DFT results

We ran rev-vdW-DF2 on cyclo[CH(O)CH$_2$CH$_2$CHCHCH$_2$CH$_2$CH]* → cod* + O* on Rh(100) (cod: 1,5-cyclooctadiene) (remark: this method missed its lab check) and found that its intrinsic activation energy of the surface step, from the adsorbed reactant is 0.85 eV.
When the reaction Ru(Me-amd)2(CO)2* → Ru(Me-amd)2(CO)* + CO* on Al-terminated RuAl(100) precovered with 2.5 CH3 per nm² (1.61 nm² cell, Me-amd: N,N'-dimethylacetamidinate) is calculated with RPBE//rev-vdW-DF2 (remark: the barrier may be far too high, as the path may not begin at the reactant's lowest pose; the saddle has no imaginary mode on a rigid slab; DFT didn't follow the whole path), the intrinsic activation energy of the surface step, from the adsorbed reactant is 1.55 eV and the transition-state energy relative to that on the clean surface, both referenced to the gas phase is 0.35 eV.
We ran rev-vdW-DF2 on the decomposition of *SiH$_3$SiH to *SiH$_3$ and *SiH over ScSi(010) terminated by both Sc and Si (lattice constants c < a < b) (remark: this method missed its lab check; the saddle has no imaginary mode on a rigid slab) and found that its intrinsic activation energy of the surface step, from the adsorbed reactant is 0.31 eV.
We ran r2SCAN+rVV10//rev-vdW-DF2 on the fragmentation Ta(CH$_3$)$_3$(NH)Cl$_2$(a) → Ta(CH$_3$)$_2$(NH)Cl$_2$(a) + CH$_3$(a) on (10$\bar{1}$1)-oriented ε-TaN with nitrogen termination (remark: the same calculation in rev-vdW-DF2 missed its lab check) and found that its intrinsic activation energy of the surface step, from the adsorbed reactant is 0.15 eV.
When the reaction SiH2* → SiH* + H* on Si-terminated tetragonal MoSi2(112) is calculated with optB88-vdW//rev-vdW-DF2 (remark: the same calculation in rev-vdW-DF2 missed its lab check), the intrinsic activation energy of the surface step, from the adsorbed reactant is 0.63 eV.
When the reaction Co(iPr-dad)2* → Co(iPr-dad)* + iPr-dad* on Si-terminated CoSi2(111) precovered with 2.0 N(CH3)2 per nm² (1.49 nm² cell, iPr-dad: 1,4-diisopropyl-1,4-diazabutadiene) is calculated with rev-vdW-DF2 (remark: this method missed its lab check on clean surfaces' barriers; the barrier may be too high, as the path starts above the reactants' lowest state; DFT didn't follow the whole path), the intrinsic activation energy of the surface step, from the adsorbed reactant is 1.65 eV and the transition-state energy referenced to the vapor-phase reactant is 0.53 eV.
We ran r2SCAN+rVV10//rev-vdW-DF2 on the reaction Ru(Me-amd)2(CO)2* → Ru(CH3NC(CH3)NCH2)(Me-amd)(CO)2* + H* on Ru(0001) precovered with 13.2 Al per nm² (1.59 nm² cell, Me-amd: N,N'-dimethylacetamidinate) (remark: the same calculation in rev-vdW-DF2 missed its lab check on clean surfaces' barriers; the barrier may be too high, as the path starts above the reactants' lowest state; the surface itself rearranges; the layer rearranges into a higher form than its reference, and a lower one may exist; the search may have missed a lower arrangement of the layer) and found that its intrinsic activation energy of the surface step, from the adsorbed reactant is 1.88 eV and its transition-state energy referenced to the vapor-phase reactant is -0.43 eV.
When the reaction Sc(N(CH3)2)3* → Sc(N(CH3)2)2* + N(CH3)2* on Al/Sc-terminated Al3Sc(111) precovered with 3.4 N(CH3)2 per nm² (cell cross-section 2.03 nm^2) is calculated with RPBE//rev-vdW-DF2 (remark: the layer rearranges into a higher form than its reference, and a lower one may exist; an adsorbed state may be short-lived; the reactant is unbound in this method, so this means little), the intrinsic activation energy of the surface step, from the adsorbed reactant is 0.54 eV.
We ran optB88-vdW//rev-vdW-DF2 on the reaction Mo(CH2CHCH2)Cp(CO)2* → Mo(CH2CHCH2)(CO)2* + (Cp)* on Mo(321) precovered with 6.6 CO per nm² (cell cross-section 1.67 nm^2) (remark: the same calculation in rev-vdW-DF2 missed its lab check on clean surfaces' barriers; an adsorbate's ring lies on the surface, and has nearly left its metal; the barrier may be far too high, as the path may not begin at the reactant's lowest pose; the path may rise further; only an estimate, as no saddle converged) and found that its intrinsic activation energy of the surface step, from the adsorbed reactant is 2.97 eV.
When the reaction Ir(MeCp)(cod)* → Ir(cyclo[C(CH2)CHCHCHCH])(cod)* + H* on Ir(211) (cod: 1,5-cyclooctadiene) is calculated with optB88-vdW//rev-vdW-DF2 (remark: the same calculation in rev-vdW-DF2 missed its lab check; an adsorbate's ring lies on the surface, and has nearly left its metal), the intrinsic activation energy of the surface step, from the adsorbed reactant is 0.66 eV.
When CH$_3$I* dissociating to CH$_3$* + I* on Al/Cu-terminated θ-CuAl$_2$(101) is calculated with rev-vdW-DF2 (remark: this method missed its lab check), the intrinsic activation energy of the surface step, from the adsorbed reactant is 0.61 eV and the transition-state energy referenced to the vapor-phase reactant is 0.17 eV.
When the dissociation of adsorbed SiHCl$_3$ into adsorbed SiCl$_3$ and H on PF$_3$-precovered Co/Si-terminated CoSi(100) (4.3 PF$_3$/nm²) (cell cross-section 1.17 nm^2) is calculated with r2SCAN+rVV10//rev-vdW-DF2 (remark: the same calculation in rev-vdW-DF2 missed its lab check on clean surfaces' barriers; an adsorbed state may be short-lived; the slab's lower magnetic state isn't used; the top lies below the separated reactants or products), the intrinsic activation energy of the surface step, from the adsorbed reactant is -0.04 eV.
We ran RPBE//rev-vdW-DF2 on the decomposition of Si$_3$H$_8$* to SiH$_3$SiH$_2$* + SiH$_3$* on Cp-covered Ni/Si-terminated NiSi(111) at 1.9 Cp/nm² (cell cross-section 1.54 nm^2) (remark: the reactant is unbound in this method, so this means little) and found that its intrinsic activation energy of the surface step, from the adsorbed reactant is 1.03 eV.
We ran optB88-vdW//rev-vdW-DF2 on the reaction Ti(CH3CH(CH3)O)4* → Ti(CH3CH(CH3)O)3* + CH3CH(CH3)O* on Si-terminated C54-TiSi2(111) precovered with 7.7 CH3 per nm² (cell cross-section 1.82 nm^2) (remark: the same calculation in rev-vdW-DF2 missed its lab check on clean surfaces' barriers; the surface itself rearranges; an adsorbed state may be short-lived; the layer rearranges into a higher form than its reference, and a lower one may exist; a lower path, on which other bonds change too, may exist) and found that its intrinsic activation energy of the surface step, from the adsorbed reactant is 2.80 eV.
We ran rev-vdW-DF2 on the reaction H2* → 2 H* on Ni-terminated δ-Ni2Si(100) (axes b < a < c) precovered with 5.7 Cl per nm² (cell cross-section 1.05 nm^2) (remark: this method missed its lab check on clean surfaces' barriers; the barrier may be too high, as the path starts above the reactants' lowest state) and found that its intrinsic activation energy of the surface step, from the adsorbed reactant is 0.44 eV, its reverse activation barrier from the separately adsorbed products is 0.45 eV, its transition-state energy referenced to the vapor-phase reactant is -0.10 eV and its transition-state energy relative to that on the clean surface, both referenced to the gas phase is 0.04 eV.
When the COH* → CO* + H* step on Al-terminated D0₂₃-ZrAl$_3$(110) is calculated with RPBE//rev-vdW-DF2, the intrinsic activation energy of the surface step, from the adsorbed reactant is 0.54 eV.
When the decomposition of chemisorbed or physisorbed C$_2$H$_4$ to surface-bound CH$_2$CH and H on Si/Ti-terminated Ti$_5$Si$_3$(0001) is calculated with RPBE//rev-vdW-DF2 (remark: the program warned about an electronic state), the intrinsic activation energy of the surface step, from the adsorbed reactant is 0.89 eV and the transition-state energy referenced to the vapor-phase reactant is -0.17 eV.
We ran rev-vdW-DF2 on the reaction CHOH* → HCO* + H* on Si-terminated Mo5Si3(110) (remark: this method missed its lab check) and found that its intrinsic activation energy of the surface step, from the adsorbed reactant is 0.78 eV.
We ran RPBE//rev-vdW-DF2 on the reaction Al(iPr-amd)Cl2* → Al(iPr-amd)Cl* + Cl* on Al/Cu-terminated η2-CuAl(001) (axes b < c < a) (iPr-amd: N,N'-diisopropylacetamidinate) (remark: the reactant is unbound in this method, so this means little; the top lies below the separated reactants or products) and found that its intrinsic activation energy of the surface step, from the adsorbed reactant is -0.02 eV.
When the reaction Mo(C6H6)2* → Mo(C6H6)* + C6H6* on Mo/N-terminated β-Mo2N(001) is calculated with optB88-vdW//rev-vdW-DF2 (remark: the same calculation in rev-vdW-DF2 missed its lab check; an adsorbed state has a lower form, perhaps behind a barrier; the path may rise further; a lower path, on which other bonds change too, may exist; only an estimate, as no saddle converged), the intrinsic activation energy of the surface step, from the adsorbed reactant is 1.20 eV.
When Pt(CH$_3$C(O)CHC(CH$_2$)O)(acac) dissociation to Pt(acac) + CH$_3$C(O)CHC(CH$_2$)O (all species adsorbed on Pt(111)) (acac: acetylacetonate) is calculated with RPBE//rev-vdW-DF2 (remark: DFT didn't follow the whole path; the saddle is mainly another motion than the bond's breaking), the intrinsic activation energy of the surface step, from the adsorbed reactant is 0.61 eV.
When the elementary step AlI$_3$* → AlI$_2$* + I* on the I-precovered (6.4 per nm²) Al-terminated Al$_3$Ti(110) surface (cell cross-section 1.4 nm^2) is calculated with RPBE//rev-vdW-DF2 (remark: the layer rearranges into a higher form than its reference, and a lower one may exist; an adsorbed state may be short-lived; it may split as it lands; the layer has a lower arrangement that the search missed; the surface itself rearranges; only an estimate, as no saddle converged; the reactant is unbound in this method, so this means little), the intrinsic activation energy of the surface step, from the adsorbed reactant is 0.66 eV.
We ran r2SCAN+rVV10//rev-vdW-DF2 on the surface reaction SiBrCH3* → SiCH3* + Br* over ZrSi2(021), Si-terminated, axes c < a < b (remark: the same calculation in rev-vdW-DF2 missed its lab check) and found that its intrinsic activation energy of the surface step, from the adsorbed reactant is 0.28 eV.
When Hf(NH)F4(a) → HfF4(a) + NH(a), HfN(100), Hf/N termination is calculated with rev-vdW-DF2 (remark: this method missed its lab check), the intrinsic activation energy of the surface step, from the adsorbed reactant is 2.34 eV.
When the reaction TiCp2* → Ti(Cp)* + (Cp)* on Si-terminated TiSi(210) (axes b < c < a) is calculated with rev-vdW-DF2 (remark: this method missed its lab check; the surface itself rearranges; DFT didn't follow the whole path), the intrinsic activation energy of the surface step, from the adsorbed reactant is 0.75 eV.
When dissociation of adsorbed CH$_3$N(CH$_3$)CH$_2$CHNCH$_3$ into CH$_3$N(CH$_3$)CH$_2$CHNCH$_2$* and H* on Al-terminated NiAl(100) is calculated with r2SCAN+rVV10//rev-vdW-DF2 (remark: the same calculation in rev-vdW-DF2 missed its lab check), the intrinsic activation energy of the surface step, from the adsorbed reactant is 0.71 eV and the transition-state energy referenced to the vapor-phase reactant is -3.03 eV.